Computed values

An O atom (bonded to 3 Al at 1.79 to 1.83 Å; 3.0 Å from the defect's centre; 2.3 Å into the amorphous Al2O3 from the interface) at an O dangling bond (backed by one Al) (charge +1; 0.2 Å into the amorphous Al2O3 from the interface) in a stack of amorphous Al2O3 on single-layer MoS2 was studied in HSE06 ΔSCF on HSE06+D3(BJ) geometries (remark: atoms' shifts narrowly missed their lab check; one small model of the interface; atoms move off their sites), where its core-level O 1s binding-energy shift (relative to the same atom without the defect) equals -0.16 eV. Within r2SCAN+rVV10, the removal of one surface atom as Ru(g) on initially bare Ru(0001), after adsorbing 1.3 H per nm² (0.76 nm² cell) (remark: not checked against measurements; an upper bound) is found to have a removal energy (at the easiest site found, with any ligands taken from the surface) of 8.39 eV. Within HSE06, interstitial Ti (Ti_i) in ferroelectric LiNbO3 (remark: this charge state isn't settled) is found to have a distance from the Ti atom to its nearest neighbour, O (charge +2) of 1.97 Å. An O atom (bonded to 2 Ga and 1 Zn; 2.94 Å from the defect) at an O vacancy (charge +2; the missing O was bonded to 1 Ga and 2 Zn; nearest metals Zn at 2.0 Å, Ga at 2.0 Å, Zn at 2.5 Å, Zn at 3.2 Å and Ga at 3.2 Å) in a-Ga-Zn-O (cation ratio Ga:Zn = 1:5) was studied in HSE06 on r2SCAN geometries (remark: such values missed their lab check; a learned potential made the glass), where its quadrupole coupling C_Q of ¹⁷O equals 5.42 MHz. The inclusion of four hexagonally stacked layers on (111) in beryllium telluride (BeTe) (space group F-43m, #216) (both interfaces combined) was studied in PBEsol on r2SCAN geometries (remark: not checked against measurements), where its fault energy equals 37.4 mJ/m². A surface O atom (bonded to H and Zn, and to Zn of the adsorbate; donating an H bond to O; 0.5 Å above the adsorbate-free surface's top heavy atom) beside the adsorbed product of the step O-ZnEt* + H2O → O-Zn(OH)* + C2H6 (earlier: ZnEt2 binds at O-H and loses Et as C2H6) on hydroxylated wurtzite ZnO(0001), with 5.6 bridging OH per nm² (coverage 0.92 per nm²) was studied in r2SCAN ΔSCF on r2SCAN+rVV10 geometries (remark: its lab check passed, but had no case like this; the slab has an unscreened polarization field; the product may have lower forms), where its final-state (screening) part of the O 1s shift (relative to the substrate's own line) equals 0.99 eV. an ordinary bond between two Si atoms with extra Cl close to where SiO2 meets the (001) face of silicon (interface model 2) (1.9 Å on the silicon side of interface no. 1) was studied in HSE06 (remark: one site in one model; a metastable level; the defect moves or rebonds away from this site; includes a wider rearrangement of the stack; a lower state of another sort isn't counted; this method missed its lab check), where its transition level above valence band of Si (+1/0) equals 0.85 eV. The band of the bend of OH bonded to Si (the 3rd highest in wavenumber of 3 such; 3 modes per cell) at the reacting site after the step O-H* + Hf(OMe)4 → O-Hf(OMe)3* + MeOH on hydroxylated (101) face of α-cristobalite SiO2 with 4.9 OH nm⁻² present as single silanols (computational cell 1.6 nm² in area) was studied in rev-vdW-DF2 (remark: not checked against measurements; the product may have lower forms), where its infrared intensity (per cell, field normal to the surface) equals 91 km/mol. A Ga atom (neighbours O at 1.85, 1.85, 1.89 and 2.19 Å; H at 1.69 Å; nearest metal Ga at 2.96 Å; 1.69 Å from the defect) at an O vacancy holding one H (charge 0; as H on metal; the missing O was bonded to 3 Ga; nearest metals Ga at 1.9 Å, Ga at 1.9 Å, Ga at 2.0 Å, Ga at 3.1 Å and Ga at 3.6 Å) in a-In-Ga-O (cation ratio In:Ga = 1:5) was studied in r²SCAN (remark: not checked against measurements; a learned potential made the glass; this method's Ga and In couplings were 30 to 70% too small in two measured radicals; the isotropic part lacks core polarization; this form is never the stable one in HSE06), where its isotropic ⁶⁹Ga hyperfine coupling equals 155 MHz, its principal ⁶⁹Ga hyperfine value (smallest in size) equals 147 MHz, its principal ⁶⁹Ga hyperfine value (middle in size) equals 147 MHz and its principal ⁶⁹Ga hyperfine value (largest in size) equals 171 MHz. Within transition-state theory on optB88-vdW//r2SCAN+rVV10, the reaction N-H* + Ru(tmm)(CO)3 → N-Ru(CO)3(tmm·H)* (Ru(tmm)(CO)3 = tricarbonyl(trimethylenemethane)ruthenium) at a full inhibitor layer of butanoic acid (bound by nPrCOOH + NH2* → C4H7O2* + NH3; 4.3 per nm²), less one molecule per cell, on amorphous Si3N4 film surface with NH2 and NH site densities of 4.3 and 4.3 nm⁻², respectively (10 Pa gas pressure, 1.16 nm² cell) (remark: not checked against measurements; its edge-sharing tetrahedra may be unusually reactive; no saddle was found; one patch of a glass that a learned potential made; the product can fall back, so it assumes a further step that takes 1 s; the products lie above the transition state; the slab has a lower form; with estimated vibrations) is found to have a log10 of the net rate per site in s⁻¹, ignoring competing reactions (150 °C) of -28.1, a log10 of the net rate per site in s⁻¹, ignoring competing reactions (250 °C) of -25.3 and a log10 of the net rate per site in s⁻¹, ignoring competing reactions (350 °C) of -23.4. SrTiO3 perovskite containing 1 titanium vacancy and 2 oxygen vacancies per 8 formula units (lowest-energy configuration found, zero stress, space group P1, pseudocubic axes with a ≤ b ≤ c) was studied in GGA-PBEsol (remark: the same calculation in r2SCAN+rVV10 missed its lab check; the cell is polar, so this may be a frozen ferroelectric's response; omits the quantum motion that keeps real SrTiO3 non-polar), where its soft-mode frequency along a equals 73 cm-1, its soft-mode frequency along b equals 51 cm-1, its soft-mode frequency along c equals 41 cm-1, its soft-mode share of the ionic permittivity along a equals 0.12, its soft-mode share of the ionic permittivity along b equals 0.23 and its soft-mode share of the ionic permittivity along c equals 0.21. B substituting for Si at the coincidence interface of C54 TiSi2(001) with Ti-terminated TiN(111) (one solute in every 1.38 nm², 7:19 surface cells coincident, 4.2° twist, TiN lattice strained by -3.1% and -3.6%, axes ordered from a (shortest) to c (longest)) was studied in RPBE (remark: the same calculation in r2SCAN missed its lab check; an idealized interface, with no sites tried inside the TiN; the host has moments that may be an artifact; the interface was relaxed in a higher electronic state; the conductor would break within itself first), where its Rice-Wang change in the work of separation per solute atom (negative if embrittling) (solute on the TiSi2 fracture surface) equals -0.73 eV. one added water molecule (whole or as two hydroxyls) in amorphous In-Ga-Zn oxide (In:Ga:Zn = 10:1:1) (charge 0, as two hydroxyls, with O bonded to In at 2.12 Å, In at 2.29 Å, In at 2.30 Å, and O bonded to In at 2.09 Å, In at 2.14 Å) was studied in r²SCAN (remark: a learned potential made the glass), where its highest harmonic wavenumber of the defect's atoms, with the host held equals 3486 cm-1 and its mean Bader charge of that O equals -1.28 e. Within LAK on r2SCAN geometries, an In atom (bonded to 5 O; 3.66 Å from the defect) at an O vacancy holding one H (charge -1; as H on metal; the missing O was bonded to 1 In and 2 Ga; nearest metals Ga at 1.8 Å, In at 2.0 Å, Ga at 2.7 Å, Ga at 3.0 Å and Ga at 3.5 Å) in a-In-Ga-O (cation ratio In:Ga = 3:1) (remark: such values missed their lab check, which had only other elements; a learned potential made the glass; it may ionize in a larger cell; metals trap two of the electrons, and in HSE06 such forms are almost never as stable as charge +1) is found to have a quadrupole coupling C_Q of ¹¹⁵In of 221 MHz. the aqueous cleavage of the Si-O bond of Si(OH)2(O⁻)-OSiH3 (a cluster model of SiO2 in an alkali) by water (helped by H3PO4) (3 further explicit waters, etchant at 1 mol/L, associative path) was studied in PBE0-D3(BJ)/SMD//B3LYP-D4 (remark: this method missed its lab check), where its Gibbs energy barrier at 25 °C (largest rise from the reactants or any minimum reached first) equals 65.6 kJ/mol and its log10 of the Eyring rate per bond in s⁻¹ (25 °C, 1 mol/L of etchant) equals 1.3. The etch step *HfBr2 + HBr(g) → *HfBr2-Br + H (on 1 O) (HBr splitting its H-Br bond; once the site has reacted with 2 HBr) on bare monoclinic HfO2(001) (1.06 nm² cell) was studied in ωB97M-V//r2SCAN+rVV10 (remark: not checked against measurements; the surface is metastable, as it has a lower form), where its activation barrier (from the adsorbed state) equals 0.10 eV, its transition-state energy (relative to the separated reactants) equals -0.20 eV and its overall barrier (largest rise from any state to a later one) equals 0.10 eV. Within r2SCAN+rVV10 with PBEsol's Born charges and ε∞, B1 MgO with 2 substitutional Be on the Mg sublattice per 16-formula-unit supercell (lowest arrangement found, stress-free, space group Cc, pseudocubic axes a ≤ b ≤ c, single domain at 0 K and fixed strain) (remark: this method missed its lab check; r2SCAN+rVV10 misses the rise in permittivity seen in real (Be,Mg)O films) is found to have a lowest principal static permittivity of 9.22, a middle principal static permittivity of 9.72 and a highest principal static permittivity of 9.87. The etch step (*Si)3SiF + HCl(g) → (*Si)2SiClF + *SiH (HCl breaking the Si-Si back bond) on Si(111), with one F on each top Si atom (1.15 nm² cell) was studied in transition-state theory on HSE06-D3(BJ)//r2SCAN+rVV10 (remark: r2SCAN+rVV10 missed its lab check on barriers), where its log10 of the rate of crossing the barrier in s⁻¹ (from the gas at 1 Torr, per free site, 25 °C) equals -26.9, its log10 of the rate of crossing the barrier in s⁻¹ (from the gas at 1 Torr, per free site, 250 °C) equals -14.0, its log10 of the rate of crossing the barrier in s⁻¹ (from the gas at 1 Torr, per free site, 600 °C) equals -7.0 and its log10 of the rate constant of crossing the barrier in s⁻¹ (from the adsorbed state, 25 °C) equals -20.0. the gas-phase dissociative ionization e⁻ + MoF4Cl → MoF3Cl⁺ + F + 2 e⁻ was studied in CCSD(T)//ωB97X-D3(BJ) (remark: not checked against measurements; some of this molecule's thresholds have a large triples correction), where its thermochemical threshold energy at 0 K equals 13.21 eV. Within r2SCAN+rVV10, SiH4 adsorbed on bare CoSi2(111), ending in a Si-Co-Si trilayer (coverage 0.91 per nm², intact) (remark: at best metastable, as a reacted form is lower in r2SCAN+rVV10) is found to have a deformation energy of the surface of 0.00 eV, a deformation energy of the adsorbate of 0.00 eV, an interaction energy of the deformed adsorbate and surface of -0.20 eV, a nonlocal dispersion term of the adsorption energy of -0.14 eV, a zero-point energy change on adsorption of 0.02 eV and a highest harmonic wavenumber of the adsorbate of 2229 cm-1. Within transition-state theory on optB88-vdW//r2SCAN+rVV10, the reaction [C4H7O]* + RuCp2 → C5H5* + [C4H7O]Ru(C5H5)* (RuCp2 = bis(cyclopentadienyl)ruthenium) at a full inhibitor layer of butanal (bound by butanal → C4H7O* + ½ H2; 5.6 per nm²), less one molecule per cell, on bare TiN(100) (1.78 nm² cell, gas at 10 Pa) (remark: not checked against measurements; from a constrained structure, not a true saddle; the constraint may raise the top; with estimated vibrations) is found to have a Arrhenius activation energy of the reaction from the adsorbed state (250 °C) of 3.37 eV, a log10 of the rate constant of the reaction from the adsorbed state in s⁻¹ (250 °C) of -19.7, a log10 of the reverse rate constant in s⁻¹ (250 °C) of -0.6 and a log10 of the forward rate per site in s⁻¹, ignoring the reverse reaction (250 °C) of -25.6. the gas-phase reaction HfCp2Cl2 + cyclo[OSiH2OSiH2OSiH2] → Hf(OSiH2OSiH2OSiH2Cl)Cp2Cl (second reactant: a molecular model of a siloxane ring of three Si; surface modeled: silica) was studied in ωB97X-D3(BJ), where its Hirshfeld charge on the Hf in the product equals 0.59 e and its Hirshfeld charge on the Si at the reaction site in the product equals 0.42 e. the gas-phase dissociative electron attachment e⁻ + RuO2Cl2 → RuO2Cl + Cl⁻ was studied in r2SCAN-D4//ωB97X-D3(BJ) (remark: not checked against measurements), where its thermochemical threshold energy at 0 K equals -1.03 eV. the gas-phase dissociation MoCp2H2 → MoCpH2 + Cp was studied in B2GP-PLYP-D3(BJ)//ωB97X-D3(BJ) (remark: not checked against measurements), where its bond dissociation energy at 0 K equals 5.48 eV.